* cubic IrSbS (P2₁3, cubic), on the lattice of CoSbS: DFT-HSE06 theoretical smallest direct gap 2.377 eV
* monoclinic NaAuS₂ (C2/m, monoclinic): DFT-r2SCAN hole mass (harmonic mean over directions) 0.358 m_e
* tetragonal Nb₂PtCu (I4/mmm, tetragonal): DFT-PBEsol lowest optical phonon at the zone centre (negative if imaginary) 126.4 cm⁻¹, resistivity from phonons at 300 K (in the basal plane) 11.69 μΩ cm, resistivity from phonons at 300 K (along c) 16.58 μΩ cm, electron-phonon coupling constant λ 0.482, electrons' mean free path at 300 K 6.534 nm
* zinc-blende SiGe (F-43m): PET-MAD-S 1.6 (machine-learned potential) mean lattice thermal conductivity at 300 K 141.1 W/(m K), mean lattice thermal conductivity at 300 K with a single isotope of each element 200.1 W/(m K)
* Na2CuAs (Cmcm): DFT-HSE06 volume 21 Å³/atom
* tetragonal Hf₂CrIn (P4/mmm, tetragonal), +0.8% uniaxial strain along [100]: DFT-HSE06 (remark: without LO-TO splitting) top optical phonon 238 cm-1
* monoclinic Ti₂ZrC (C2/m, monoclinic): DFT-PBEsol volume 15 Å³/atom
* monoclinic SrZn₂F₆ (C2/m, monoclinic), -2.4% biaxial strain in the (001) plane: DD-r²SCANH theoretical smallest direct gap 11.07 eV